Computed values

DD-r2SCAN predicts that a substitutional P impurity at the O site (P<sub>O</sub>) in β-gallium(III) oxide (O site with Ga coordination number 4 and average bond distance 2.01 Å, supercell moment 1 μB for charge +4, 0 μB for charge +3) (remark: it has rearranged away from the named sites; one charge is never the lowest (negative U); the same atoms are lower as another defect; an unsure charge correction) has a (4+/3+) defect level above the top of the valence band of 2.31 eV and a (4+/3+) defect level below the bottom of the conduction band of 3.23 eV.
HSE predicts that the complex formed by a substitutional La impurity at the Zr site and a substitutional Sr impurity at the Hf site (La<sub>Zr</sub>–Sr<sub>Hf</sub>) in HZO (HfZrO<sub>4</sub>) in Pc (polar orthorhombic phase, Hf and Zr in alternate (001) planes, charge 0, spin 1/2, about C1 symmetry, nucleus: O with 2 Zr at 2.06 to 2.13 Å and 1 Hf at 2.15 Å, 2.75 Å from the atom with the most spin) (remark: the defect's images may have set the spin's place) has a p-orbital spin population in the atom's PAW sphere of 0.021 electrons.
HISS gives an N vacancy with added F near the interface of SiO<sub>2</sub> on the polar faces of GaN (1.3 Å into the GaN from its (0001) gallium-face interface with SiO<sub>2</sub> (interface 1)) (remark: one site in one model; the defect moves or rebonds away from this site; includes a wider rearrangement of the stack; a lower state of another sort isn't counted; its rebonding leaves an atom further out short of a bond; not checked against measurements) a binding energy relative to an isolated F atom (positive if bound) with the Fermi level at the valence band maximum of GaN of 2.11 eV and a binding energy relative to an isolated F atom with the Fermi level at midgap of GaN (positive = bound) of 4.14 eV.
rev-vdW-DF2 gives the band of the bend of OH bonded to Zn (one mode per cell) at the reacting site before the step Zn-O-H* + HfCl4 → Zn-O-HfCl3* + HCl (earlier: ZnMe2 binds at O-H and loses Me as CH4, then H2O replaces the grafted group's Me with OH, releasing CH4) on OH-terminated α-cristobalite SiO<sub>2</sub>(101) with 4.9 single Si-OH groups per nm² (computational cell 1.6 nm² in area) (remark: not checked against measurements) an integrated IR absorption intensity per cell, polarised along the surface normal of 18 km/mol.
r²SCAN gives an O atom (bonded to 4 In; 3.15 Å from the defect) at interstitial H (charge -1; as a hydroxyl; nearest metals In at 2.6 Å, In at 2.6 Å, In at 2.7 Å, In at 2.8 Å and In at 3.1 Å) in amorphous In-Ga-Zn-O (In:Ga:Zn = 10:1:1) (remark: such values missed their lab check; a learned potential made the glass; it may ionize in a larger cell; metals trap two of the electrons, and in HSE06 such forms are almost never as stable as charge +1) a ¹⁷O quadrupolar coupling constant C_Q of 3.15 MHz and a quadrupolar asymmetry parameter η<sub>Q</sub> of 0.83.
r2SCAN+rVV10 on rescaled r2SCAN geometries predicts that a Cl interstitial (Cl<sub>i</sub>) in CNTi<sub>2</sub> in I4<sub>1</sub>/amd (Cl pushes one C aside and takes its lattice position, HCl/H<sub>2</sub> atmosphere at 1 bar of each gas, barring compound formation) (remark: not checked against measurements; the lowest interstitial has a host atom off its site, which may take a high barrier to reach; in the undisturbed crystal it would dissolve less, bind to vacancies much more strongly and perhaps move faster; the small cell strains the interstitial, raising its energy) has a base-10 logarithm of the solid solubility of chlorine at 100 °C in atoms per matrix atom of -106.6, a base-10 logarithm of the solid solubility of chlorine at 400 °C in atoms per matrix atom of -61.3 and a base-10 logarithm of the solid solubility of chlorine at 800 °C in atoms per matrix atom of -40.2.
HSE06 on r2SCAN+rVV10 geometries gives ZrO<sub>2</sub> + 3.12 at.% Mg + 6.25 at.% Nb (cation basis), orthorhombic Pbca, antipolar (relaxed lattice parameters and positions (zero stress), one Zr<sub>29</sub>Nb<sub>2</sub>MgO<sub>64</sub> SQS, no configurational averaging) (remark: not checked against measurements) a computed band-gap energy (counting any defect levels) of 4.67 eV.
HISS gives an O3≡Si• dangling bond near the SiO<sub>2</sub>/Si<sub>0.75</sub>Ge<sub>0.25</sub>(001) interface, with the Si<sub>0.75</sub>Ge<sub>0.25</sub> pseudomorphically strained to Si (3.6 Å into the amorphous SiO2 from interface 2, total charge 0, reaction: Si• + NH3 → Si-NH2 + H) (remark: one path at one site in one model; the bonds that change differ from those named; more than one step, with one saddle converged; the products have a lower arrangement; not checked against measurements) an activation energy for the reverse reaction, E<sub>a</sub>,r of 0.37 eV.
HSE06-D3(BJ)//r2SCAN+rVV10 predicts that the etch step *Zr + *OH + HI(g) → *Zr-I + H2O(g) (HI turning OH into H2O) on hydroxylated monoclinic ZrO2(001), with 7.5 bridging OH per nm² (1.07 nm² cell) (remark: not checked against measurements) has an energy change on adsorption of the intact reactant (negative if bound) of -0.56 eV, an energy of reaction for infinitely separated reactants and products of -0.12 eV, a reaction energy from separated reactants to adsorbed products of -1.23 eV and a desorption energy of the gas-phase product of 1.11 eV.
LC-ωPBE-D3(BJ)/SMD//B3LYP-D4 with no outer waters and a literature proton hydration energy gives [La(C<sub>4</sub>H<sub>4</sub>O<sub>6</sub>)(H<sub>2</sub>O)<sub>7</sub>]⁺ = [La(C<sub>4</sub>H<sub>3</sub>O<sub>6</sub>)(H<sub>2</sub>O)<sub>6</sub>] + H<sub>2</sub>O + H⁺ (aqueous) (ligand, in any protonation state: L-tartrate) (remark: the same calculation in ωB97M-V/SMD missed its lab check; the method's mean absolute error on like measurements is 4.1 log units) a dissociation constant (pKa, 25 °C) of 11.5.
ωB97X-D3(BJ) predicts that gaseous BMe2(CH2Ph) (name: (benzyl)dimethylborane) has a length of the shortest bond between central B and ligand C of 1.571 Å, a maximum centre-to-ligand B–C distance of 1.587 Å, a smallest carbon–boron–carbon angle of 119 ° and a ∠(C–B–C)_max of 121 °.
RPBE predicts that WC in P-6m2 (WC-type structure, under a constant hydrostatic tension of 2 GPa, in tension along [2-1-10], other stresses relaxed, stress and strain counted from the hydrostatic state) (remark: not checked against measurements) has an ideal tensile strength (first maximum of the true stress) of 61.2 GPa and an engineering strain at the peak of the tensile stress–strain curve of 25 %.
harmonic transition-state theory on RPBE//rev-vdW-DF2 gives the elementary step IrCl(CO)<sub>3</sub>* → Ir(CO)<sub>3</sub>* + Cl* on C<sub>2</sub>H<sub>5</sub>-covered Ir(111) with 3.9 preadsorbed C<sub>2</sub>H<sub>5</sub> per nm² (slab area 1.03 × 10⁻¹⁴ cm² per cell) (remark: the layer rearranges into a higher form than its reference, and a lower one may exist; an adsorbed state may be short-lived; it may split as it lands; the saddle has no imaginary mode on a rigid slab; may be too fast, as any rise to the separated fragments isn't counted; the reactant is unbound in this method, so this means little) a log₁₀ of the forward rate constant k<sub>f</sub> (s⁻¹) at 200 °C of 10.6, a log₁₀ of the forward rate constant k<sub>f</sub> (s⁻¹) at 300 °C of 11.0 and a log₁₀ of the forward rate constant k<sub>f</sub> (s⁻¹) at 400 °C of 11.2.
optB86b-vdW on r2SCAN geometries gives Li diffusing interstitially in zirconium diboride (ZrB<sub>2</sub>) in P6/mmm (remark: not checked against measurements) a migration barrier within the (001) plane of 0.94 eV and a barrier to long-range 3D migration of 1.83 eV.
r²SCAN gives Pt at an W site in a-Ni<sub>55</sub>W<sub>45</sub> (sample mean, one value per site) (remark: a learned potential made the glass) a Q<sub>B</sub>(Pt) of -1.07 e, a volume enclosed by the zero-flux surfaces around Pt of 18.3 Å^3, a local moment on the Pt atom of 0 Bohr magnetons and a shortest interatomic distance from Pt of 2.55 Å.
rev-vdW-DF2 predicts that an individual Ga adatom on the Ru(0001) slab with all fcc sites occupied by H atoms (remark: the same calculation in r2SCAN+rVV10 missed its lab check on metal adatoms) has an E<sub>ads</sub> (vs. isolated atom, negative = bound) of -2.527 eV.
r2SCAN+rVV10 gives fluorine-doped 2H-MoS<sub>2</sub> (P63/mmc) at a doping level of 3.7×10²⁰ atoms/cm³ (1% S-site substitution) (bulk layered crystal, periodic array of neutral dopants, at the undoped r2SCAN+rVV10 lattice, site symmetry m) (remark: not checked against measurements; another form is close in energy, and other methods may prefer it) an average bond length around F of 2.311 Å, a shortest nearest-neighbour bond length at the fluorine atom of 2.155 Å, a largest distance from F to a nearest neighbor of 2.624 Å, a F displacement from the substitutional site of 0.35 Å, a magnetic moment per dopant atom of 1 Bohr magnetons and an average bond length of the replaced host atom before doping of 2.405 Å.
harmonic transition-state theory on RPBE//rev-vdW-DF2 predicts that the Al(CH<sub>3</sub>)Br–Cl bond-breaking step Al(CH<sub>3</sub>)BrCl* → Al(CH<sub>3</sub>)Br* + Cl* on Al-terminated D023-ZrAl<sub>3</sub>(110) has a log₁₀ of the forward rate constant k<sub>f</sub> (s⁻¹) at 200 °C of 11.2, a log₁₀ of the forward rate constant k<sub>f</sub> (s⁻¹) at 300 °C of 11.4, a log₁₀ of the forward rate constant k<sub>f</sub> (s⁻¹) at 400 °C of 11.6, a log10 of the backward rate constant in site⁻¹ s⁻¹ at 300 °C and unit coverages of 10.5 and a log10 of the probability of reaction per surface impingement from the gas at 300 °C of 0.0.
RPBE gives Ir on Co's site at the basal ⟨a⟩ edge dislocation in Co in P63/mmc (Burgers vector 1/3⟨11-20⟩, line along ⟨1-100⟩, glide plane (0001), one defect per 8.7 Å of line) (remark: the same calculation in r2SCAN missed its lab check in other metals) a defect–dislocation binding energy, positive for attraction of 0.20 eV.
r2SCAN+rVV10 gives the reaction Zn-O + H2O → Zn-OH + H-O of one molecule with one Zn-O bond in ZnSnO<sub>3</sub> glass (attack on Zn in one ZnO4 unit, breaking a representative 2.06 Å bond to O with 3 Zn and 1 Sn neighbors at 86°, 109° and 118° to that bond) (remark: not checked against measurements; a learned potential made the glass; other bonds change too; the search is unsure in glasses with a metal) an energy of the pre-reaction complex relative to the gas-phase molecule and the bare glass of 0.64 eV.
LAK on r2SCAN geometries gives bulk AlP (F-43m) in which 3.12% of the phosphorus sites are occupied by carbon (impurity density 7.6×10²⁰ cm⁻³) (neutral dopants in a periodic supercell, undoped r2SCAN lattice parameters, without SOC) (remark: not checked against measurements) an ε<sub>v</sub> − ε<sub>F</sub> of 0.120 eV and a distance of the Fermi level below the bottom of the conduction band of 2.506 eV.
r2SCAN on HSE06 geometries predicts that Si on Al's site next to Ti on Al's site in wurtzite AlN in P63mc (charge -1, spin 3/2, about C1 symmetry, nucleus: Al with 4 N at 1.85 to 1.91 Å, 5.24 Å from the atom with the most spin) has a ²⁷Al quadrupolar coupling constant of -3.20 MHz and a site spin magnetisation (Voronoi-cell integration) of 0.017 electrons.
RPBE//rev-vdW-DF2 predicts that the elementary step SiH<sub>3</sub>CH<sub>3</sub>* → CH<sub>3</sub>* + SiH<sub>3</sub>* on CoSi(100) (Co/Si termination) precovered with 8.5 Cl per nm² (slab area 1.17 × 10⁻¹⁴ cm² per cell) (remark: the surface itself rearranges; the saddle has no imaginary mode on a rigid slab; the layer rearranges into a higher form than its reference, and a lower one may exist; the reactant is unbound in this method, so this means little) has a forward barrier E<sub>a</sub>,fwd, referenced to the adsorbed reactant of 3.97 eV.
GGA-PBEsol gives scandium trialuminide (Al<sub>3</sub>Sc) in Pm-3m (L12 structure, tension along [111] at a constant negative pressure of −2 GPa, other stresses relaxed, stress and strain taken relative to the hydrostatic state) (remark: not checked against measurements) an ideal tensile strength (first maximum of the true stress) of 14.0 GPa and an engineering strain at the peak of the tensile stress–strain curve of 20 %.
r2SCAN+rVV10 gives the band of the Al-O stretch of OH bonded to Al (one mode per cell) at the reacting site before the step O-H* + SiMe3(NMe2) → O-SiMe3* + HNMe2 on amorphous Al2O3 with 7.2 OH per nm² (1.1 nm² cell) (remark: not checked against measurements; one small patch, and a learned potential made the glass) an integrated IR absorption intensity per cell, polarised along the surface normal of 31 km/mol.
HSE gives an O antisite on the N site (O<sub>N</sub>) in disilicon dinitride oxide (Si<sub>2</sub>N<sub>2</sub>O) in Cmc2<sub>1</sub> (N↑ − N↓ equivalent to 1 μB at q = 0 and 0 μB at q = -1, higher-lying local minimum at q = -1) (remark: one charge is never the lowest (negative U)) an offset ΔQ of the potential energy curve minima for charge states 0 and -1 of 2.08 amu^½ Å and a maximum atomic displacement between charge states 0 and -1 of 0.32 Å.
ωB97M-V//ωB97X-D3(BJ) predicts that the gas-phase ligand exchange Ir(acac)(cod) + BCl3 → Ir(cod)Cl + BCl2OC(CH3)(CHC(CH3)(O)) (acac: acetylacetonate, cod: 1,5-cyclooctadiene) (remark: not checked against measurements) has an enthalpy change at 298 K from the separated reactants to the singlet activated complex of step 2 of 2 of -38.1 kJ mol⁻¹.
r²SCAN predicts that a Zn atom (with a share of the trapped electrons; neighbours O at 1.92, 2.03 and 2.11 Å; nearest metal In at 2.56 Å; 1.76 Å from the defect) at an O vacancy with one H 3.7 Å away (charge -1; as H on metal; the missing O was bonded to 2 In and 2 Zn; the metals nearest to the vacant site are Zn at 1.8 Å, In at 2.0 Å, Zn at 2.3 Å, In at 2.7 Å and In at 3.4 Å) in amorphous In-Ga-Zn oxide (In:Ga:Zn = 5:1:6) (remark: such values missed their lab check; a learned potential made the glass; it may ionize in a larger cell; metals trap two of the electrons, and in HSE06 such forms are almost never as stable as charge +1) has a ⁶⁷Zn NMR quadrupolar coupling parameter C_Q of -19.0 MHz and a quadrupolar asymmetry parameter η<sub>Q</sub> of 0.68.
PBEsol + defect scattering theory gives P on Si's site near Si on Ni's site in nickel monosilicide (NiSi) in Pnma (remark: not checked against measurements) an isotropic average of the dilute-limit defect resistivity per at.% of 24.4 μΩ cm per at.%.
HSE06 on r2SCAN geometries predicts that an O atom (bonded to 2 In and 2 Ga; 2.79 Å from the defect) at an O vacancy holding one H (charge +1; as H on metal; the missing O was bonded to 2 In and 1 Zn; nearest metals In at 2.1 Å, Zn at 2.5 Å, Zn at 2.6 Å, In at 2.7 Å and Zn at 3.2 Å) in amorphous In-Ga-Zn-O (In:Ga:Zn = 2:1:2) (remark: such values missed their lab check; a learned potential made the glass) has a ¹⁷O quadrupolar coupling constant C_Q of 3.01 MHz.
r2SCAN on r2SCAN+rVV10 geometries predicts that an F atom (in ClF2; bonded to Cl, and to Zn of the surface) of reacted ClF3 (split into ClF2 (on O and Zn) and F (on Zn)) on (0001) face of wurtzite-structure ZnO after hydroxylation, carrying 5.6 OH bridges per nm² (coverage 0.92 × 10¹⁴ cm⁻²) (remark: the slab has an unscreened polarization field; other products may be lower; less sure, as electrons probably drifted into a level that the hole pulls down) has a Q<sub>Bader</sub> of F (final state, incl. core-hole charge) of -0.01 e and an increase in the adsorbate's Bader electron population with the core hole (an overestimate of the charge transfer) of 0.30.
PBEsol on r2SCAN+rVV10 geometries gives an orthorhombic (Pca2_1) ZrO<sub>2</sub>(001) ferroelectric capacitor with W(110) electrodes at zero bias (8 cation planes thick, bcc W strained to fit the film, abrupt single-domain model, polarization counted from cubic fluorite, with 1 O added for each outermost cation at its top interface, polarized away from the top interface) (remark: the same calculation in HSE06 missed its lab check) an n-type SBH (polarization away from the interface) of 1.60 eV, an electron barrier height for polarization directed toward the interface of 1.66 eV, a φ<sub>Bp</sub> at the interface where P points from the electrode into the film of 2.24 eV and a hole Schottky barrier height with polarization pointing toward the interface of 2.19 eV.